Calculated properties

## Zr<sub>4</sub>N<sub>4</sub>At<sub>3</sub>I (Fmm2)
rev-vdW-DF2 results
ΔH<sub>mix</sub> relative to ZrNAt (Pmmn) and ZrNI (Pmmn): -0.041 meV/atom

## Zr<sub>2</sub>N<sub>2</sub>AtI (C2/c)
HSE06+D3 results
ΔH<sub>mix</sub> relative to ZrNAt (Pmmn) and ZrNI (Pmmn): -0.465 meV/atom